TASK on r2SCAN geometries predicts that In2O3 (Ia-3) with H on 1.04% of the O sites (4.8×10²⁰ cm⁻³) (periodic array of neutral dopants, at the undoped r2SCAN lattice, no spin-orbit coupling) (remark: not checked against measurements) has a computed E_C − E_V of the undoped host of 2.666 eV.

HSE06 on r2SCAN geometries predicts that 4H-SiC (space group P6₃mc) in which Be replaces 6.25% of the Si atoms (3.0×10²¹ cm⁻³) (periodic array of neutral dopants, site beside 4 C (hexagonal), at the undoped r2SCAN lattice, site symmetry 3m, no spin-orbit coupling) (remark: not checked against measurements) has a computed E_C − E_V of the undoped host of 3.137 eV.

DFT (r2SCAN) predicts that MgZnO2 (Pmc21) with Ga on 12.5% of the Mg sites (2.6×10²¹ cm⁻³) (ordered alloy, periodic array of neutral dopants, at the undoped r2SCAN lattice, no spin-orbit coupling) (remark: not checked against measurements) has a computed E_C − E_V of the undoped host of 2.657 eV.

TASK on r2SCAN geometries predicts that Hf-substituted anatase TiO2 (I41/amd) ([Hf] = 4.6×10²⁰ cm⁻³, 1.56% of Ti sites) (periodic array of neutral dopants, at the undoped r2SCAN lattice, no spin-orbit coupling) (remark: not checked against measurements) has a computed E_C − E_V of the undoped host of 2.993 eV and a computed eigenvalue gap between occupied and empty bands of the doped system on the k-mesh used of 3.010 eV.